DFT results

When BeP2 in C2/c is calculated with r²SCAN+rVV10, the formation energy is -0.40 eV per atom.

When RuTeSe in P2₁3, No. 198 is calculated with HSE06, the calculated minimum direct band gap is 1.37 eV and the calculated band gap including spin-orbit coupling is 1.12 eV.

We ran r2SCAN on a neutral O vacancy in MoHfO₄ in C2/m, No. 12 and found that its vacancy-induced change in total magnetic moment is 0.00 Bohr magnetons.

We ran r2SCAN on the (0001) V₂Hf₃Ge₃ surface in P6₃/mcm, No. 193 and found that its WF is 3.77 eV.

When KHgO₃C₃N₃ in Pnma, No. 62 is calculated with DD-r²SCANH with spin-orbit coupling, the bandgap difference (lowest direct − fundamental, DD-r2SCANH) is 0.16 eV.

We ran HSE06 on Al₄C₂SeS in P3m1, No. 156 and found that its formation energy is -0.62 eV per atom.

When PtCuPSe₂ in Cmc2₁, No. 36 is calculated with r²SCAN+rVV10, the atomic volume is 18.3 Å^3/atom.

When Sn₂CuAs₃ in Cc, No. 9 is calculated with r²SCAN+rVV10, the atomic volume is 25.2 Å^3/atom.

When Sr₅B₄TeO₁₄ in P4/mnc, No. 128 is calculated with DD-r²SCANH with spin-orbit coupling, the calculated bandgap is 6.52 eV.

We ran r2SCAN on the (021) surface of Dy3Co3Cu in Cmcm and found that its surface energy per unit area is 1.26 J/m^2.

We ran HSE06 on W₂CuBiO₈ in P1̄, No. 2 and found that its total magnetic moment per atom is 0.00 μB per atom.

When Pd₈Fe₃ in I4/mmm, No. 139 is calculated with r2SCAN, the formation energy is -0.14 eV per atom.